| compound | case | method | remark | surface energy (mean of both faces, relative to the crystal and free H2O at 0 K) [J/m²] | energy change from the bare film (per H2O taken up, negative if favorable) [eV] |
|---|---|---|---|---|---|
| free-standing HfO<sub>2</sub> slab (parent phase: monoclinic P21/c, orientation: (110), cation layers: 8) | with 3 adsorbed H<sub>2</sub>O per face in a 38 Å² surface unit cell | one-shot HSE06 on r2SCAN+rVV10 orbitals and geometries | the same calculation in r2SCAN+rVV10 missed its lab check | -0.22 | -1.364 |